CrAu2 in P63/mmc / HSE06 (remark: not the ground state) / density of states within about 0.2 eV of the Fermi energy 0.311 states/eV per atom / spin polarization P close to the Fermi level 17.49 % / maximum site-projected spin moment 4.208 Bohr magnetons